Calculated properties

Formula & Symmetry & Case & Functional & Remark & Result \\
\hline
PdPt₃ (1 1 1) & Pm3̄m & 9.1 Å thin film & PBE & doubtful & average DOS within approximately ±0.2 eV of the Fermi level 1.868 states/eV per atom \\
EuZn3 & Fm-3m & (110) surface, 4.7 Å film & PBEsol & - & maximum site-projected spin moment 6.666 Bohr magnetons \\